DFT results

β-Si3N4(0001) with 6.0 Si-H and 6.0 NH per nm², O atom (in HO2; bonded to H and O; donating an H bond to N) of reacted O2 (turned into HO2 (with H from the slab, on Si)), areal coverage of 0.67 per square nanometer by r2SCAN+rVV10 (remark: other products may be lower) -> bond length O-H 0.98 Å, bond length O-O 1.46 Å, hydrogen-bond length from H to its acceptor (donated to N) 1.92 Å, height above the adsorbate-free surface's top heavy atom 1.8 Å
surface-hydroxylated m-HfO2(-111) (2.3 OH_t and 2.3 OH_br per nm²), surface O atom (bonded to H and Hf, and to Al of the adsorbate; 0.1 Å above the adsorbate-free surface's top heavy atom) beside the adsorbed product of the step O-AlMe(OiPr)* + H2O → O-Al(OH)(OiPr)* + CH4 (earlier: AlMe2(OiPr) monomer binds at O-H and loses Me as CH4), areal coverage of 0.76 per square nanometer by r2SCAN+rVV10 (remark: the product may have lower forms) -> bond length O-H 0.96 Å, bond length O-Hf 2.20 Å, bond length O-Al (to the adsorbate) 1.81 Å